Computed values

CoNiCu2 in R-3m, No. 166, (11-20) surface, t_film = 4.9 Å / PBEsol / surface energy γ: 2.4 J/m^2
galena (lead(II) sulfide), neutral Li interstitial, supercell size: 32 atoms, chemical potential limit: Pb-rich / r2SCAN / defect formation enthalpy ΔHf: -0.3 eV
NbMo3S8, two-dimensional crystal / HSE06 / density of states within about 0.4 eV of the Fermi energy: 0.198 states/eV per atom
Sc4C3 in I-43d, Br substituting for C, 1 in 12 / PBEsol (remark: doubtful: the moment doesn't fit the electron count, so bands are partly filled on this k-mesh) / total spin magnetic moment of the cell: 0.897 μ_B / maximum local spin moment: 0.055 μ_B
PtNi3 in R-3m, No. 166, (10-10) surface, t_film = 4.5 Å / PBEsol / surface energy γ: 2.3 J/m^2
strontium tellurate (SrTeO4) in C2/c, No. 15 / N12 / CBM effective mass: 0.47 m0
rutile vanadium dioxide in P42/mnm, No. 136 / PBEsol / density of states within about 0.4 eV of the Fermi energy: 0.546 states/eV per atom / spin polarisation in the vicinity of the Fermi level: 69.23 % / maximum local spin moment: 1.015 μ_B
LuVO3 perovskite, (1 0 0) surface, t_film = 5.5 Å / PBEsol+DMFT / computed bandgap: 1.1 eV
PtNi5Ga2 in I4/mmm, No. 139, Cu on the Pt site, 1 of 4 replaced / PET-OMat-S (machine-learned potential) / substitution energy: 0.3 eV
zinc telluride (ZnTe) in Pmmn, No. 59, (0 1 0) surface, t_film = 13.2 Å / HSE06 (remark: doubtful: it includes the strain energy of another functional's geometry) / surface energy γ: 0.1 J/m^2 [observed: ZnTe (F-43m): surface energy = 0.56 J/m² ((110) face, fracture energy, fracture experiments)]
HfTiSe2Te2 in P3m1 / r2SCAN+D3(BJ) / unit-cell parameter a: 3.753 Å / c-axis lattice parameter: 25.78 Å
Pd3Bi2S2 in I213, neutral Pd-on-Bi antisite, 28-atom cell, from the pure elements / LDA (remark: doubtful: it includes the strain energy of another functional's geometry) / defect formation enthalpy ΔHf: 1.9 eV